When the band of the Si-O stretch of OH bonded to Si (mixed with the bend of OH bonded to Si; motion of the slab's own bonds; the lower in wavenumber of 2 such; one mode per cell) at the reacting site before the step O-MoCl4* + SiH4 → O-MoHCl3* + SiH3Cl (earlier: MoCl5 binds at O-H and loses Cl as HCl) on Q³ α-cristobalite SiO<sub>2</sub>(101) surface (4.9 SiOH nm⁻²) (cell area 1.6 nm²) is calculated with r2SCAN+rVV10 (remark: such values missed their lab check in r2SCAN+rVV10), the ν̃_harm is 912 1/cm.